DFT results

Q: What does GGA-PBE give for TaW (Cmmm, no. 65) (-0.75% [001] uniaxial strain)?
A: The density of states within about 0.2 eV of the Fermi level is 0.751 states/eV per atom, the mean Fermi velocity is 6.343 10⁵ m/s, the energy relative to the unstrained cell is 0.682 meV/atom and the uniaxial stress, positive in tension is -1.592 GPa.

Q: What does LDA give for InAl4GaN6 (P3m1, no. 156)?
A: The volume is 11.2 Å³/atom.

Q: What does PET-MAD-S 1.6 (machine-learned potential) give for ordered Sn0.5Ge0.5Pb3 (P-42m, no. 111) (under biaxial strain of +0.75% in the (001) plane)?
A: The energy relative to the unstrained cell is 0.558 meV/atom and the mean in-plane stress, positive in tension is 0.312 GPa.

Q: What does GGA-PBEsol give for ordered Mg0.25Zn0.75O (I-42m, no. 121) (under biaxial strain of -1.2% in the (001) plane)?
A: The energy relative to the unstrained cell is 1.286 meV/atom and the mean in-plane stress, positive in tension is -1.200 GPa.

Q: What does GGA-PBE give for MnFePtCo5 (Pmmm, no. 47) (+2% [010] uniaxial strain)?
A: The volume is 12.0 Å³/atom.

Q: What does PBE+D3(BJ) give for CdZnGeO4 (Imma, no. 74) (at the lattice parameters of CdZnSiO4)?
A: The mean electron effective mass is 0.22 m_e.

Task: estimate the GGA-PBEsol result for Ba2ZrSnO6 (P4/mmm, no. 123) (remark: doubtful).
Answer: hole mass (harmonic mean over directions) 1.162 m_e

Q: What does GGA-PBE give for ScSb3Se3Te3 (Cm) (at 1 GPa)?
A: The lattice constant a is 14.27 Å, the lattice constant b is 4.030 Å, the lattice constant c is 10.55 Å, the density is 5.643 g/cm³, the mean distance to the nearest neighbour is 2.757 Å and the shortest distance from Sb to its first shell of neighbours is 2.734 Å.

Q: What does PET-MAD-S 1.6 (machine-learned potential) give for HfSnS4 (Cmmm, no. 65)?
A: The volume is 22.8 Å³/atom.

Task: estimate the GGA-PBEsol result for NbMo2 (P-3m1, no. 164).
Answer: density 9.881 g/cm³, mean distance to the nearest neighbour 2.735 Å, lattice constant a 4.469 Å, lattice constant c 2.768 Å and mean distance from the Mo site to its 8 nearest neighbours 2.745 Å

Task: estimate the r²SCAN result for Mg2ZnO3 (P-3m1, no. 164) (under biaxial strain of +2.4% in the (0001) plane).
Answer: strain normal to the (0001) plane -1.180 %

Q: What does WC give for L12 TiPt3 (Pm-3m) (+1% biaxial strain in the (110) plane, other dimensions held)?
A: The mean Fermi velocity is 2.728 10⁵ m/s.